DFT results

With PBE+D3(BJ), we obtain for a B1 lithium chloride(110) slab (20.0 Å thick film) a calculated band gap of 5.19 eV. In experiments on bulk LiCl (NaCl structure, Fm-3m), the band gap is 9.4 eV. With DFT (PBE), we obtain for ordered Al₀.₂₅Ga₀.₇₅Sb [P3m1, #156] a density of 5.009 g/cm³, a mean distance to the nearest neighbour of 2.688 Å, a lattice constant a of 4.382 Å, a lattice constant c of 14.42 Å, a mean distance from Al to its 4 nearest neighbours of 2.690 Å and a mean distance from Ga to its 4 nearest neighbours of 2.690 Å. With DFT (PBEsol), we obtain for As_Si (next to 4 Si) in GeSi₂ [P3m1, #156] (sublattice concentration 1/16) (remark: doubtful: the moment doesn't fit the electron count, so bands are partly filled on this k-mesh) a calculated gap between filled and empty levels of 0.000 eV. With DFT-LDA, we obtain for Te_As in K₂Be₂AsP [P6̄m2, #187] (sublattice concentration 1/4) (remark: doubtful) a net spin moment of the cell of 0.007 μB and a largest spin moment on one atom of 0.001 μB.